Formula; Case; Functional; Remark; Result
substitutional Be on the Ta site in amorphous Ta39Al14N47; mean over sites; DFT (r2SCAN); "not checked against measurements; a learned potential made the glass; only 1 site gave a value; sites were chosen for an easy hop of the host's atom"; "binding energy to a neighbouring Ta vacancy (positive if they attract) 0.02 eV; activation energy of the vacancy hop relative to Ta's own (barrier difference less binding) -1.65 eV"
substitutional Be on the Ta site in amorphous Cu50Ta50; mean over sites; PBEsol on r2SCAN geometries; "not checked against measurements; a learned potential made the glass; only 2 sites gave a value; sites were chosen for an easy hop of the host's atom"; "binding energy to a neighbouring Ta vacancy (positive if they attract) -0.39 eV; barrier to hop into a neighbouring Ta vacancy 0.27 eV"